Computed values

formula; symmetry; case; functional; remark; calculated band gap [eV]; observed
SiSe2; Cmce; -; r²SCAN+rVV10; -; 2.42; SiSe2 (phase not stated): band gap = 2.4 eV
NaCd₂InS₄ (sodium cadmium indium sulfide); R32, No. 155; -; HSE06; -; 2.54; -
MnGeTe₃; C2/m, No. 12; -; r2SCAN; -; 0.00; -
Zr₂MoO₇ (zirconium molybdenum oxide); P1̄, No. 2; -; r²SCAN+rVV10; -; 2.63; -
TaMoCrC (tantalum molybdenum chromium carbide); P4/nmm, No. 129; -; r2SCAN; -; 0.00; -
FeScAlCrTe₆; Cm, No. 8; -; r²SCAN+rVV10; -; 0.00; -
Pb₂InGaTe₅ (lead indium gallium telluride); Pna2₁, No. 33; -; r²SCAN+rVV10; -; 1.07; -
SbBr; P21/m; -; HSE06; -; 1.43; -
CuIn3Te5; P3m1; -; r²SCAN+rVV10; -; 0.00; -
HfO(C₂O₄); Pnna, No. 52; -; r²SCAN+rVV10; -; 3.20; -
NbPS; Immm, No. 71; -; r2SCAN; -; 0.00; band gap = 0 eV (a metal, no gap)
LiMn₃AlO₈ (lithium manganese aluminum oxide); R3̄m, No. 166; -; HSE06; -; 3.83; -
Li₆Mn₂ON₂S; R3m, No. 160; -; r2SCAN; -; 0.90; -
GaMo₂O₆ (gallium molybdenum oxide); Pc, No. 7; -; r²SCAN+U; -; 0.98; -
NaNbO3; C2/c; -; r2SCAN; -; 4.51; NaNbO3 (Pbcm): band gap = 3.26 eV
intermetallic MnPdZn; Pnma, No. 62; -; r2SCAN; -; 0.00; -
B3C3N2; P-4m2; -; r2SCAN; -; 0.00; -
LiLu(NO₃)₄; P1, No. 1; start: r²SCAN; GW (G0W0 from r²SCAN); -; 7.93; -
Cr2GeC MAX phase; P63/mmc; -; r2SCAN; -; 0.00; band gap = 0 eV (Cr2AlC type, a metal, no gap)
Ta₇B₂ (tantalum boride); Pmmn, No. 59; -; r2SCAN; -; 0.00; -
Sc₂Ge₂TeF₁₃; P2₁/c, No. 14; -; HSE06; -; 1.81; -
Ta3Fe6GaSn2; Immm; -; r2SCAN; -; 0.00; -
K₃BaNb₄O₁₂ (potassium barium niobium oxide); Im3̄m, No. 229; -; r2SCAN; -; 0.00; -
Mn₂NF; C2/m, No. 12; -; r2SCAN; -; 0.00; -
intermetallic Co₂Ru₅; Cmcm, No. 63; -; r2SCAN; -; 0.00; -
Hg₂PoS; F4̄3m, No. 216; -; r²SCAN+rVV10; -; 0.00; -
Ti2GeO5; P21/c; -; r²SCAN+U; -; 1.85; -
BaNiC (barium nickel carbide); R3̄m, No. 166; -; r2SCAN; -; 0.00; -
Sr2Y2CP2; I4/mmm; -; r2SCAN; -; 0.00; -
GaTe₂O₄F₃; Pc, No. 7; -; HSE06+D3; -; 4.99; -
NaNdF₄ (sodium neodymium fluoride); P3, No. 143; -; r²SCAN0; 4f levels left out; 10.98; -
La₃TiO₆ (lanthanum titanium oxide); P2₁/m, No. 11; -; r²SCAN+U; -; 1.30; -